Calculated properties

MoPBr (P-6m2, #187), under 1.5 GPa by optB88-vdW -> electronic density of states near the Fermi level (within about 0.2 eV) 1.004 states/eV per atom
ordered Zr0.5Ti0.5Se2 (P-3m1, #164) by PBE+D3(BJ) -> electronic density of states near the Fermi level (within about 0.2 eV) 0.227 states/eV per atom, Voigt–Reuss–Hill shear modulus 28.44 GPa, VRH Young's modulus 68.79 GPa, C11 108.5 GPa, C12 21.96 GPa, C13 13.40 GPa